At the revPBE+D3 level, alpha-lithium orthoborate shows a computed smallest direct band-gap energy E$_g$,dir of 5.82 eV.